Within scalar-relativistic r2SCAN, an isolated pair of neutral Mn and Br atoms (lowest electronic state found, spin-unrestricted) is found to have a net number of unpaired electrons at 2 Å of 6.
a two-atom system of uncharged Mn and Re in free space (lowest state identified, spin-unrestricted SCF) was studied in scalar-relativistic Hartree-Fock (remark: unlike r2SCAN's), where its net number of unpaired electrons at 0.4 Å equals 4, its net number of unpaired electrons at 0.45 Å equals 4 and its net number of unpaired electrons at 1.1 Å equals 0.00.
a two-atom system of uncharged Li and Sc in free space (lowest state identified, spin-unrestricted SCF) was studied in scalar-relativistic r2SCAN, where its net number of unpaired electrons at 0.07 Å equals 6, its net number of unpaired electrons at 0.1 Å equals 4, its net number of unpaired electrons at 0.125 Å equals 4, its net number of unpaired electrons at 0.15 Å equals 4, its net number of unpaired electrons at 0.2 Å equals 2 and its net number of unpaired electrons at 0.25 Å equals 2.
Within scalar-relativistic r2SCAN, a two-atom system of uncharged F and Sr in free space (lowest state identified, spin-unrestricted SCF) is found to have a net number of unpaired electrons at 1.6 Å of 1 and a net number of unpaired electrons at 1.8 Å of 1.
a two-atom system of uncharged Mo and Ir in free space (lowest state identified, spin-unrestricted SCF) was studied in scalar-relativistic LDA (remark: unlike r2SCAN's), where its net number of unpaired electrons at 0.35 Å equals 3.
an isolated pair of neutral Cu and Kr atoms (lowest electronic state found, spin-unrestricted) was studied in scalar-relativistic Hartree-Fock (remark: unlike r2SCAN's), where its net number of unpaired electrons at 0.25 Å equals 3 and its net number of unpaired electrons at 0.4 Å equals 3.
Within scalar-relativistic Hartree-Fock, an isolated pair of neutral Co and Re atoms (lowest electronic state found, spin-unrestricted) (remark: unlike r2SCAN's) is found to have a net number of unpaired electrons at 1.2 Å of 0.00, a net number of unpaired electrons at 1.5 Å of 2, a net number of unpaired electrons at 1.6 Å of 6 and a net number of unpaired electrons at 2 Å of 8.
a two-atom system of uncharged B and Sn in free space (lowest state identified, spin-unrestricted SCF) was studied in scalar-relativistic r2SCAN, where its net number of unpaired electrons at 0.4 Å equals 1, its net number of unpaired electrons at 0.45 Å equals 1, its net number of unpaired electrons at 0.5 Å equals 1, its net number of unpaired electrons at 0.6 Å equals 1, its net number of unpaired electrons at 0.7 Å equals 1 and its net number of unpaired electrons at 0.8 Å equals 1.
Within scalar-relativistic r2SCAN, a two-atom system of uncharged Kr and Sn in free space (lowest state identified, spin-unrestricted SCF) is found to have a net number of unpaired electrons at 0.7 Å of 2, a net number of unpaired electrons at 0.8 Å of 2, a net number of unpaired electrons at 0.9 Å of 2, a net number of unpaired electrons at 1 Å of 2, a net number of unpaired electrons at 1.1 Å of 2 and a net number of unpaired electrons at 1.2 Å of 2.
Within scalar-relativistic Hartree-Fock, a two-atom system of uncharged Rh and Cd in free space (lowest state identified, spin-unrestricted SCF) (remark: unlike r2SCAN's) is found to have a net number of unpaired electrons at 0.35 Å of 5, a net number of unpaired electrons at 0.45 Å of 7, a net number of unpaired electrons at 1.1 Å of 5, a net number of unpaired electrons at 2 Å of 3, a net number of unpaired electrons at 2.2 Å of 3 and a net number of unpaired electrons at 2.4 Å of 3.
an isolated pair of neutral Sc and Sn atoms (lowest electronic state found, spin-unrestricted) was studied in scalar-relativistic r2SCAN, where its net number of unpaired electrons at 1.3 Å equals 1, its net number of unpaired electrons at 1.4 Å equals 1, its net number of unpaired electrons at 1.5 Å equals 1, its net number of unpaired electrons at 1.6 Å equals 1, its net number of unpaired electrons at 1.8 Å equals 1 and its net number of unpaired electrons at 2 Å equals 1.
Within scalar-relativistic Hartree-Fock, a two-atom system of uncharged P and Rb in free space (lowest state identified, spin-unrestricted SCF) (remark: unlike r2SCAN's) is found to have a net number of unpaired electrons at 0.9 Å of 4.
a two-atom system of uncharged He and Cs in free space (lowest state identified, spin-unrestricted SCF) was studied in scalar-relativistic Hartree-Fock (remark: unlike r2SCAN's), where its net number of unpaired electrons at 0.15 Å equals 3.
Within scalar-relativistic r2SCAN, a two-atom system of uncharged K and Nb in free space (lowest state identified, spin-unrestricted SCF) is found to have a net number of unpaired electrons at 0.7 Å of 0.00, a net number of unpaired electrons at 0.8 Å of 2, a net number of unpaired electrons at 0.9 Å of 2, a net number of unpaired electrons at 1 Å of 2, a net number of unpaired electrons at 1.1 Å of 4 and a net number of unpaired electrons at 1.2 Å of 4.
Within scalar-relativistic ωB97M-V, a two-atom system of uncharged Tc and Cd in free space (lowest state identified, spin-unrestricted SCF) (remark: unlike r2SCAN's) is found to have a net number of unpaired electrons at 0.8 Å of 1, a net number of unpaired electrons at 1.3 Å of 1 and a net number of unpaired electrons at 1.6 Å of 1.
a two-atom system of uncharged Na and V in free space (lowest state identified, spin-unrestricted SCF) was studied in scalar-relativistic r2SCAN, where its net number of unpaired electrons at 1 Å equals 4, its net number of unpaired electrons at 1.1 Å equals 4, its net number of unpaired electrons at 1.2 Å equals 4, its net number of unpaired electrons at 1.3 Å equals 4, its net number of unpaired electrons at 1.4 Å equals 4 and its net number of unpaired electrons at 1.5 Å equals 4.